Within r2SCAN, an O atom (bonded to 1 In, 1 Ga and 1 Zn; 3.72 Å from the defect) at an O vacancy holding two H (charge +2; as one H on metal and a hydroxyl; the missing O was bonded to 1 In, 1 Ga and 2 Zn; nearest metals Ga at 1.9 Å, Zn at 2.1 Å, Zn at 2.5 Å, In at 2.6 Å and Ga at 3.5 Å) in InGaZnO4 quenched into the amorphous state at 3 K ps⁻¹ (remark: such values missed their lab check; a learned potential made the glass; includes a lasting rearrangement of the glass) is found to have a ¹⁷O NMR quadrupolar coupling parameter C_Q of 4.34 MHz and a quadrupolar asymmetry parameter ηQ of 0.58.